{"formula": "La5Ta2O12", "sg": "#12", "xc": "r2SCAN", "ρ_calc [g/cm³]": 6.98, "energy relative to the most stable decomposition products [meV atom⁻¹]": 38, "atomisation energy per atom [eV/atom]": 7.23}
{"formula": "P2O5", "sg": "#11", "measured": "P4O10 (H-form, R3c): density = 2.3 g/cm³; P4O10 (phase not stated): cohesive energy = 6734.3 kJ/mol (298 K)", "xc": "r²SCAN+rVV10", "ρ_calc [g/cm³]": 2.89, "energy relative to the most stable decomposition products [meV atom⁻¹]": 31, "atomisation energy per atom [eV/atom]": 5.18}